Simulation summary

PBEsol predicts that a sheet of Cd2SSe has an ionization potential of 4.9 eV.
LAK gives a sheet of Sn₂ZrS₆ (ε_biax = +1% in plane) an ionization potential of 7.2 eV.
r2SCAN gives a sheet of SnSe₂ an ionization potential of 6.4 eV.
LDA gives a sheet of GeS (remark: doubtful: it relaxed to a cell whose proportions differ from the given one's by over 8%) an ionization potential of 4.8 eV.